First-principles data

- bare NiSi(010), in the setting Pnma, whose b is the shortest axis, surface Si atom (bonded to 4 Ni and Si, and to S of the adsorbate; level with the adsorbate-free surface's top heavy atom) beside reacted EtSH (split into C2H5S (on Si) and H (on Si)), coverage 0.89 per nm²: r2SCAN on r2SCAN+rVV10 geometries (remark: the thin slab distorts; the surface is metastable, as it has a lower form; other products may be lower) Q_Bader of Si (ground state) 0.71 e, Q_Bader of Si (final state, incl. core-hole charge) -0.17 e
- a 3-layer stack of MoSi2N4 in AbBcBbA BcCaCcB CbBaBbC stacking, sites lettered from the bottom, anions in capitals: rev-vdW-DF2 (remark: not checked against measurements) atom-averaged electrostatic potential of layer 2 minus that of layer 1 (counting from the bottom) 138.2 mV, atom-averaged electrostatic potential of layer 3 minus that of layer 2 (counting from the bottom) -0.7 mV